Calculated properties

fluorinated wurtzite ZnO(0001), with 5.6 bridging F per nm², after adsorbing 7.4 HF per nm², 1.08 nm² cell by r²SCAN+rVV10 (remark: a rebuilt layer, which a real surface needn't reach; the polar slab has an unscreened field) → mean QTAIM charge of added fluorine bonded to 4 neighbouring Zn, with at least one such neighbour more than 0.6 Å above it -0.80 e, mean bonded F–Zn interatomic distance for introduced fluorine (coordinated by 4 Zn, at least one exceeding its height by more than 0.6 Å) 2.179 Å
restructured amorphous SiO<sub>2</sub> bearing OH groups, of which 1.4 per nm² have been replaced with fluorine, 1.45 nm^2 surface supercell by r²SCAN+rVV10 (remark: one patch of a glass that a learned potential made) → mean net atomic charge (Bader) of added F with 1 Si neighbors -0.86 e, mean F-Si bond length for added F bonded to 1 Si 1.568 Å